With r2SCAN, we obtain for TaCo4Zn in F-43m a mean local plus induced spin moment per Co atom of 1.3 μB.
Calculations on MnInF₆ in P1̄ with r2SCAN+U yield a mean local plus induced spin moment per Mn atom of 4 μB.
With r2SCAN+U+rVV10, we obtain for Cs2MnI2Br4 in I4/mmm a mean local plus induced spin moment per Mn atom of 3 μB.
With r2SCAN, we obtain for TiVS₂ in Pmma a mean local plus induced spin moment per V atom of 1.71 μB.
With r2SCAN+U, we obtain for perovskite TlMnF₃ a mean local plus induced spin moment per Mn atom of 5 μB.
Calculations on CuTi4Se8 in F-43m with r2SCAN yield a mean local plus induced spin moment per Ti atom of 0.15 μB.
Calculations on VCrRh₆ in P6̄m2 with r2SCAN yield a mean local plus induced spin moment per Cr atom of 1.46 μB.
With r2SCAN, we obtain for Rb3Mn2Br8 in R-3m a mean local plus induced spin moment per Mn atom of 4.49 μB.